Co2YGe2 [I4/mmm, No. 139] by r2SCAN => mean Bader basin volume (Y) 15.0 Å³, mean Bader basin volume (Co) 13.8 Å³, mean Bader basin volume (Ge) 18.1 Å³
AcK3Sb2Se6 [C2/m, No. 12] by r²SCAN+rVV10 => volume 30.6 Å³ per atom
ZnPd7 [Fm-3m, No. 225] by r2SCAN => mean Bader charge (Pd) -0.09 e, mean Bader charge (Zn) 0.61 e
Sc5Au [C2/m] by r2SCAN => states at the Fermi level per eV per atom of its element (Sc 3d) 0.82, states at the Fermi level per eV per atom of its element (Au 5d) 0.11
SrB2S4 [Cc, No. 9] by r2SCAN => electron density of states mass 1.9 m_e, effective density of conduction states at 300 K 6.8e+19 per cm³, distance to the next conduction band 0.47 eV, hole mass 2.0 m_e, hole density of states mass 2.1 m_e, effective density of valence states at 300 K 7.7e+19 per cm³
IrRb2Br2Cl4 [I4/mmm, No. 139] by r²SCAN+rVV10 => plasma frequency 1.29 eV, rms Fermi velocity 1.70 ×10⁵ m/s, resistivity times mean free path 55.2 ×10⁻¹⁶ Ω m², lowest plasma frequency 1.26 eV, highest plasma frequency 1.35 eV, resistivity times mean free path along best axis 50.2 ×10⁻¹⁶ Ω m²
Ir5AuS8 [F-43m, No. 216] by r2SCAN => colour CIELAB (L*) 68, colour CIELAB (a*) 1, colour CIELAB (b*) -2, colour CIELAB (C*) 2
Au5Sc [Cmmm, No. 65] by r2SCAN => wavelength (dip in reflectance) 500 nm, reflectance (dip in reflectance) 36 %
UY3K3Se8 [R-3m, No. 166] by r²SCAN+rVV10 => formation energy -1.94 eV per atom
MgNiPdZn [F-43m] by r2SCAN => magnetic moment 0.06 μB per atom
Cd2NiTeO6 [P21/c] by r²SCAN+U => mean Bader charge (Cd) 1.37 e, mean Bader charge (Ni) 1.40 e, mean Bader charge (Te) 3.39 e, mean Bader charge (O) -1.25 e
CuLaBaSe2S [Cmcm, No. 63] by r²SCAN+rVV10 => band centre from the valence band top (filled shells, Cu 3d) -1.56 eV, electrons per atom (filled shells, Se 4p) 5.0, band centre from the valence band top (filled shells, Se 4p) -2.08 eV, electrons per atom (filled shells, S 3p) 5.0, band centre from the valence band top (filled shells, S 3p) -2.93 eV